Crystal	Symmetry	Method	Remark	Highest optical phonon frequency at Γ [cm⁻¹]
ZrIr2Ni	P4/mmm	LDA	without LO-TO splitting	238